DFT results

* bridged organosilica glass (SiCOH) with 25% CH2 and 75% O bridges (simulated as Si32C16O48H32), one He atom, energetically preferred site in one glass model, centered 2.93 Å from the nearest atom of the unperturbed network, closest approach He–H at 2.93 Å: rev-vdW-DF2 on r2SCAN+rVV10 geometries (remark: not checked against measurements; the glass is a bond-switching model) gas insertion energy E_ins (w.r.t. the free gas, negative for binding) -0.05 eV
* AuAl2 (Fm-3m), Cl trapped at a vacancy of Al, Cl next to 4 Au and 6 Al, including the vacancy's formation, Cl taken from HCl with release of H2, removed Al referred to the pure element: DFT-r2SCAN (remark: not checked against measurements) solution energy E_sol excluding zero-point energy 2.87 eV, heat of solution with zero-point correction 2.85 eV
* cubic scandium trialuminide (Al3Sc) (Pm-3m, no. 221), W substituting for Sc: PBEsol on r2SCAN geometries (remark: not checked against measurements) solution energy of W relative to bulk W and bulk Sc 2.30 eV
* amorphous Al2SiO5, one Ar atom, at one cell's lowest site, centred 2.46 Å from the nearest atom of the undisturbed glass, closest contact Ar to O 2.73 Å: PBE0-D3(BJ) on r2SCAN+rVV10 geometries (remark: not checked against measurements; a learned potential made the glass) gas insertion energy E_ins (w.r.t. the free gas, negative for binding) 0.34 eV
* cubic ruthenium aluminide (RuAl) (Pm-3m, no. 221), one N atom captured by the Ru monovacancy, N coordinated by 2 Al and 3 Ru, vacancy formation energy included, N from NH3 releasing H2, removed Ru referenced to elemental Ru: PBEsol on rescaled r2SCAN geometries (remark: not checked against measurements) solution energy E_sol excluding zero-point energy 3.08 eV, ZPE-corrected solution energy (ZPE from r2SCAN) 2.68 eV
* cubic titanium mononitride (TiN) (Fm-3m, no. 225), Na substituting for Ti, rich limits from the elemental reference phases or the onset of spontaneous vacancy formation, neglecting secondary compound phases: RPBE on r2SCAN geometries (remark: not checked against measurements) heat of solution of bulk sodium at the Ti-rich limit 2.03 eV, heat of solution of bulk sodium at the N-rich limit 0.26 eV
* TiB2 (P6/mmm), Ni on B's site, rich limits set by the pure elements or spontaneous vacancies, ignoring other compounds: optB86b-vdW on r2SCAN geometries (remark: not checked against measurements; may not be converged with the cell's size) heat of solution of bulk nickel at the Ti-rich limit 1.36 eV, heat of solution of bulk nickel at the B-rich limit 3.01 eV
* cubic iridium (Ir) (Fm-3m, no. 225), bound vacancy–oxygen pair, relative to the vacancy-free host, O adjacent to 3 Ir, H2O as O source and H2 as by-product: r2SCAN+rVV10 on rescaled r2SCAN geometries (remark: not checked against measurements) solution energy E_sol excluding zero-point energy 4.38 eV, ZPE-corrected solution energy (ZPE from r2SCAN) 4.17 eV
* amorphous Nb2O5, one Ne atom, at one cell's lowest site, centred 2.61 Å from the nearest atom of the undisturbed glass, closest contact Ne to O 2.67 Å: r2SCAN on r2SCAN+rVV10 geometries (remark: not checked against measurements; a learned potential made the glass) gas insertion energy E_ins (w.r.t. the free gas, negative for binding) 0.04 eV
* Li atom inserted into amorphous AlN, net charge +1, Fermi energy at midgap, cell average over ground-state sites: DD-PBE0 on r2SCAN geometries (remark: not checked against measurements; a learned potential made the glass) solution energy relative to a free lithium atom -2.51 eV
* tetragonal titanium trialuminide (TiAl3) (I4/mmm, no. 139), Ru substituting for Ti, rich limits from the elemental reference phases or the onset of spontaneous vacancy formation, neglecting secondary compound phases: PBEsol on r2SCAN geometries (remark: not checked against measurements) heat of solution of bulk ruthenium at the Ti-rich limit 0.17 eV, heat of solution of bulk ruthenium at the Al-rich limit -1.44 eV
* non-crystalline Si2N2O, one H2O molecule, energetically preferred site in one glass model, centered 2.35 Å from the nearest atom of the unperturbed network, closest approach H–O at 1.79 Å: PBE0-D3(BJ) on r2SCAN+rVV10 geometries (remark: not checked against measurements; a learned potential made the glass; for the intact gas, which may also react with the glass) gas insertion energy E_ins (w.r.t. the free gas, negative for binding) -0.39 eV
* hydrogenated amorphous silicon nitride (SiN:H) with 20% H (modelled as Si44N62H26), one Kr atom, at one cell's lowest site, centred 2.15 Å from the nearest atom of the undisturbed glass, closest contact Kr to H 2.34 Å: PBE0-D3(BJ) on r2SCAN+rVV10 geometries (remark: not checked against measurements; the glass is a bond-switching model) gas insertion energy E_ins (w.r.t. the free gas, negative for binding) 0.60 eV
* WSi2 (I4/mmm), Au on W's site: RPBE on r2SCAN geometries (remark: not checked against measurements; may not be converged with the cell's size) solution energy of Au relative to bulk Au and bulk W 3.69 eV
* non-crystalline SiO2, one Xe atom, energetically preferred site in one glass model, centered 3.54 Å from the nearest atom of the unperturbed network, closest approach Xe–O at 3.58 Å: r2SCAN+rVV10 (remark: not checked against measurements; a learned potential made the glass) gas insertion energy E_ins (w.r.t. the free gas, negative for binding) -0.46 eV, zero-point correction to the dissolution energy 0.01 eV
* tetragonal TiAlN2 (I41/amd, no. 141), Pt substituting for Ti, ordered alloy: RPBE on r2SCAN geometries (remark: not checked against measurements) solution energy of Pt relative to bulk Pt and bulk Ti 6.38 eV
* MoSi2 (I4/mmm), Zn on Si's site: optB86b-vdW on r2SCAN geometries (remark: not checked against measurements; may not be converged with the cell's size) solution energy of Zn relative to bulk Zn and bulk Si 0.88 eV
* WN (Pm-3m), interstitial Mo: PBEsol on r2SCAN geometries (remark: not checked against measurements) E_sol(Mo) vs. bulk Mo 0.03 eV
* Al interstitial in a-SiOCN with 11% H, charge state 0, averaged over the lowest-energy site in each cell: PBEsol on r2SCAN geometries (remark: not checked against measurements; the glass is a bond-switching model) incorporation energy with respect to bulk Al 1.20 eV, solution energy relative to a free aluminum atom -2.61 eV
* orthorhombic nickel monosilicide (NiSi) (Pnma, no. 62), Na substituting for Si, rich limits from the elemental reference phases or the onset of spontaneous vacancy formation, neglecting secondary compound phases: DFT-r2SCAN (remark: not checked against measurements) heat of solution of bulk sodium at the Ni-rich limit 1.05 eV, heat of solution of bulk sodium at the Si-rich limit 1.99 eV
* TiSi2 (Fddd), Br trapped at a vacancy of Ti, Br next to 4 Ti and 10 Si, one Si atom moved from its own site to a site of Ti, including the vacancy's formation, Br taken from HBr with release of H2, removed Ti referred to the pure element: DFT-r2SCAN (remark: not checked against measurements) solution energy E_sol excluding zero-point energy 6.14 eV, heat of solution with zero-point correction 6.14 eV
* hexagonal palladium silicide (Pd2Si) (P-62m, no. 189), interstitial F atom, most stable position, F coordination: 1 Si, F source: F2(g): PBEsol on rescaled r2SCAN geometries (remark: not checked against measurements) solution energy E_sol excluding zero-point energy -0.68 eV, ZPE-corrected solution energy (ZPE from r2SCAN) -0.66 eV
* hexagonal pentatitanium trisilicide (Ti5Si3) (P63/mcm, no. 193), Au substituting for Ti, most stable of the symmetry-inequivalent sites: RPBE on r2SCAN geometries (remark: not checked against measurements) solution energy of Au relative to bulk Au and bulk Ti 1.27 eV
* cubic zirconium mononitride (ZrN) (Fm-3m, no. 225), Ag substituting for Zr: optB86b-vdW on r2SCAN geometries (remark: not checked against measurements) solution energy of Ag relative to bulk Ag and bulk Zr 5.13 eV